DFT results

HSE06-D3(BJ)//r2SCAN+rVV10 with a ωB97M-V cluster correction gives the reaction O-H* + CoCp2 → O-Co(C5H5)* + CpH (CoCp2 = bis(cyclopentadienyl)cobalt) on non-crystalline SiO₂ with 4.1 surface OH groups per square nanometer (1.45 nm² of surface per supercell) (remark: not checked against measurements; one patch of a glass that a learned potential made; other bonds change too; the slab has a lower form) a reaction energy (from the separated reactants to the adsorbed products) of -0.58 eV. r2SCAN with a full core hole predicts that an O atom (neighbours Ga at 1.81 Å (which has 4 O), Ga at 1.84 Å (5 O), Ga at 1.90 Å (5 O)) in Ga₂O₃ in the amorphous phase (defect-free quenched configuration #1, spectral broadening 1 eV, measured ZnO peak used as the energy calibration standard) (remark: such values missed their lab check; a learned potential made the glass) has an onset of the O K-edge absorption (where the cross-section reaches 0.25 Mb) of 533.11 eV, a centroid of the O K-edge absorption (over 528 to 548 eV) of 539.29 eV, a peak energy of the O K-edge absorption (1st of 2 peaks) of 534.9 eV and a peak energy of the O K-edge absorption (2nd of 2 peaks) of 542.2 eV.